DFT results

| Formula | Symmetry | System | Theory | Remark | Result |
|---|---|---|---|---|---|
| ordered Mg$_{0.5}$Zn$_{0.5}$O | Pmc2$_1$, #26 | Au dopant on a Zn site (Au$_{Zn}$), alloy with an ordered atomic arrangement | DD-RSH-CAM | this method missed its lab check on levels | emission bandwidth at 300 K for electron capture by a center of charge +1 0.90 eV |
| argutite (germanium oxide) | - | Pd dopant on a Ge site (Pd$_{Ge}$) | HSE06 | - | emission FWHM at 300 K for hole capture in charge state -1 0.71 eV |
| luzonite-type Ga$_{0.75}$Al$_{0.25}$As | - | Pt interstitial (Pt$_{i}$), alloy with an ordered atomic arrangement | DD-RSH-CAM | a lower state may be missing; this method missed its lab check on levels | emission bandwidth at 300 K for electron capture by a center of charge +1 0.24 eV |
| ordered In$_{0.5}$Al$_{0.5}$P | P$\bar{4}$m2, #115 | Mo dopant on an Al site (Mo$_{Al}$) | DD-RSH-CAM | - | emission bandwidth at 300 K for electron capture by a center of charge +1 0.30 eV |
| ordered Ga$_{0.75}$Al$_{0.25}$P | P$\bar{4}$3m, #215 | Ge dopant on a P site (Ge$_{P}$), alloy with an ordered atomic arrangement | DD-RSH-CAM | this method missed its lab check on levels | emission bandwidth at 300 K for electron capture by a center of charge 0 0.33 eV |
| MgZnSe2 | P-4m2 | Ge on Zn's site, an ordered alloy | DD-RSH-CAM | a charge may not be stable | emission bandwidth at 300 K for electron capture by a center of charge +2 0.47 eV |
| B3 aluminium phosphide | - | vanadium dopant on an Al site | DD-RSH-CAM | this method missed its lab check on levels | emission FWHM at 300 K for hole capture in charge state -1 0.30 eV |
| MgZn3Se4 | P-43m | Sb on Mg's site, an ordered alloy | DD-RSH-CAM | - | emission bandwidth at 300 K for electron capture by a center of charge +2 0.34 eV |
| HfZrO4 | Cmmm | interstitial Co | DD-RSH-CAM | a lower state may be missing; this method missed its lab check on levels | emission bandwidth at 300 K for electron capture by a center of charge +3 0.76 eV |
| Al4Sb3As | P-43m | interstitial Mn, an ordered alloy | HSE06 | a lower state may be missing; a less sure level; this method missed its lab check on levels | emission FWHM at 300 K for hole capture in charge state +1 0.21 eV |
| ordered inverse spinel dizinc stannate | P4$_1$22, #91 | Ir dopant on a Zn site (Ir$_{Zn}$), 4a site, CN = 6 (O), d$_{avg}$ = 2.13 Å | HSE06 | - | emission bandwidth at 300 K for electron capture by a center of charge +2 0.59 eV |
| wurtzite cadmium(II) selenide | P6$_3$mc, #186 | Au dopant on a Cd site (Au$_{Cd}$) | HSE06 | - | emission bandwidth at 300 K for electron capture by a center of charge 0 0.24 eV |